Simulation summary

tetragonal AgIn2PSe2 [I-4m2], V_Se
functional: r²SCAN+rVV10 with HSE06 band edges
no. of unpaired e⁻ (charge 0): 0.00
no. of unpaired e⁻ (charge -1): 1

rhombohedral KO2Tl [R-3m], Mg_Tl
functional: r²SCAN with HSE06 band edges
remark: further charges may be stable
no. of unpaired e⁻ (charge +1): 0.00
no. of unpaired e⁻ (charge 0): 1
no. of unpaired e⁻ (charge -1): 0.00

Zn4SeS3 [R3m], Se on Zn's site, site 3a at 0 0 0.5
functional: r²SCAN with HSE06 band edges
remark: further charges may be stable
no. of unpaired e⁻ (charge +1): 1
no. of unpaired e⁻ (charge 0): 0.00
no. of unpaired e⁻ (charge -1): 1
no. of unpaired e⁻ (charge -2): 0.00

KLi2AsSe4 [I-42m], Si on As's site
functional: r²SCAN+rVV10 with HSE06 band edges
remark: further charges may be stable
no. of unpaired e⁻ (charge 0): 1
no. of unpaired e⁻ (charge -1): 0.00

triclinic C16H16O5S [P-1], N_O, crystallographic site 2i, (x, y, z) = (0.38, 0.75, 0.55)
functional: r²SCAN+rVV10 with HSE06 band edges
no. of unpaired e⁻ (charge 0): 1
no. of unpaired e⁻ (charge -1): 0.00

monoclinic Ga2O9Pr4 [P21/c], Mg_Ga, 4e (0.15, 0.19, 0.62)
functional: r²SCAN with HSE06 band edges
remark: further charges may be stable
no. of unpaired e⁻ (charge +2): 1
no. of unpaired e⁻ (charge 0): 1
no. of unpaired e⁻ (charge -1): 0.00

Sr2CoTaO6 [Fm-3m], O vacancy
functional: r²SCAN with HSE06 band edges
remark: further charges may be stable
no. of unpaired e⁻ (charge +2): 0.00
no. of unpaired e⁻ (charge +1): 1
no. of unpaired e⁻ (charge 0): 0.00

cubic AsCa3Cl3 [Pm-3m], As_i
functional: r²SCAN+rVV10 with HSE06 band edges
no. of unpaired e⁻ (charge +1): 0.00
no. of unpaired e⁻ (charge -1): 0.00
no. of unpaired e⁻ (charge -2): 1
no. of unpaired e⁻ (charge -3): 0.00

rhombohedral B2BaHfO6 [R-3c], Hf_Ba
functional: r²SCAN with HSE06 band edges
no. of unpaired e⁻ (charge +2): 0.00
no. of unpaired e⁻ (charge +1): 1
no. of unpaired e⁻ (charge 0): 0.00
no. of unpaired e⁻ (charge -1): 1
no. of unpaired e⁻ (charge -2): 0.00
no. of unpaired e⁻ (charge -3): 1

ilmenite-type magnesium metastannate [R-3], Sb_Sn
functional: r²SCAN with HSE06 band edges
remark: further charges may be stable
no. of unpaired e⁻ (charge +1): 0.00
no. of unpaired e⁻ (charge 0): 1

monoclinic HfS3 (hafnium trisulfide) [P21/m], P_S, 2e (0.03, 0.25, 0.83)
functional: r²SCAN+rVV10 with HSE06 band edges
no. of unpaired e⁻ (charge +3): 0.00
no. of unpaired e⁻ (charge +2): 1
no. of unpaired e⁻ (charge +1): 0.00
no. of unpaired e⁻ (charge 0): 1
no. of unpaired e⁻ (charge -1): 0.00

AgZn2AlTe4 [I-42m], Zn vacancy
functional: r²SCAN+rVV10 with HSE06 band edges
no. of unpaired e⁻ (charge -1): 1
no. of unpaired e⁻ (charge -2): 0.00

LaY3O6 [C2], Mg on La's site, site 2a at 0 0 0
functional: r²SCAN with HSE06 band edges
no. of unpaired e⁻ (charge +1): 0.00
no. of unpaired e⁻ (charge 0): 1
no. of unpaired e⁻ (charge -1): 0.00

monoclinic AgInTe3Zn [Cm], V_In
functional: r²SCAN+rVV10 with HSE06 band edges
remark: further charges may be stable
no. of unpaired e⁻ (charge -1): 0.00
no. of unpaired e⁻ (charge -2): 1
no. of unpaired e⁻ (charge -3): 0.00

orthorhombic YOF (yttrium oxyfluoride) [Pnma], O_F
functional: r²SCAN with HSE06 band edges
no. of unpaired e⁻ (charge 0): 1
no. of unpaired e⁻ (charge -1): 0.00

triclinic FeP4Si4 [P1], Ge_P, at (0.63, 0.4, 0.12), Wyckoff 1a
functional: r²SCAN with HSE06 band edges
no. of unpaired e⁻ (charge 0): 1
no. of unpaired e⁻ (charge -1): 0.00

LaV3O9 [P21/m], N on O's site, site 4f at 0.39 0.59 0.56
functional: r²SCAN with HSE06 band edges
remark: further charges may be stable
no. of unpaired e⁻ (charge +3): 0.00
no. of unpaired e⁻ (charge +2): 1
no. of unpaired e⁻ (charge +1): 0.00
no. of unpaired e⁻ (charge -1): 0.00

BiB3O6 [Pca21], Bi vacancy
functional: r²SCAN with HSE06 band edges
remark: further charges may be stable
no. of unpaired e⁻ (charge +2): 1
no. of unpaired e⁻ (charge +1): 2
no. of unpaired e⁻ (charge -2): 1
no. of unpaired e⁻ (charge -3): 0.00

orthorhombic N4SiSnZn2 [Pmn21], Sb_Sn
functional: r²SCAN with HSE06 band edges
remark: further charges may be stable
no. of unpaired e⁻ (charge +1): 0.00
no. of unpaired e⁻ (charge 0): 1

alpha-zinc sulfate, Li_i
functional: r²SCAN with HSE06 band edges
remark: further charges may be stable; By its imaginary polar vibration the perfect crystal would distort at 0 K, and these numbers are for the undistorted form
no. of unpaired e⁻ (charge +1): 0.00
no. of unpaired e⁻ (charge 0): 1

ZnO [F-43m], Cu on Zn's site
functional: r²SCAN with HSE06 band edges
no. of unpaired e⁻ (charge +1): 2
no. of unpaired e⁻ (charge 0): 1

rhombohedral InPSZn [R3m], V_P
functional: r²SCAN with HSE06 band edges
remark: further charges may be stable
no. of unpaired e⁻ (charge +1): 0.00
no. of unpaired e⁻ (charge 0): 1
no. of unpaired e⁻ (charge -1): 0.00

monoclinic FeSbSe [P21/c], I_Se
functional: r²SCAN with HSE06 band edges
no. of unpaired e⁻ (charge +1): 0.00
no. of unpaired e⁻ (charge 0): 1

Cs3AsS4 [Pnma], Cl on S's site, site 4c at 0.21 0.25 0.75
functional: r²SCAN+rVV10 with HSE06 band edges
no. of unpaired e⁻ (charge +1): 0.00
no. of unpaired e⁻ (charge 0): 1
no. of unpaired e⁻ (charge -1): 0.00